DFT results

formula, space group, functional, lattice constant a [Å], lattice constant b [Å], lattice constant c [Å], density [g/cm³], mean distance to the nearest neighbour [Å], shortest distance between two atoms [Å]
VW2, "Fmmm, No. 69", DFT (PBEsol), 3.098, 4.428, 12.97, 15.63, 2.626, 2.626